With r2SCAN ΔSCF on r2SCAN+rVV10 geometries, we obtain for a surface Al atom (bonded to F and 3 O, and to N of the adsorbate; 1.5 Å below the adsorbate-free surface's top heavy atom) beside intact adsorbed SiMe3(NMe2) on F/a-Al2O3 at 7.2 F atoms nm⁻² (adsorption density 0.90 nm⁻²) (remark: its lab check passed, but had no case like this; one small patch, and a learned potential made the glass; the surface is metastable, as it has a lower form; a bond of the surface opens) a core-level Al 2p3/2 binding-energy shift (relative to the substrate's own line) of 0.54 eV, an initial-state part of the Al 2p3/2 shift (relative to the substrate's own line) of 0.57 eV and a final-state (screening) part of the Al 2p3/2 shift (relative to the substrate's own line) of -0.03 eV.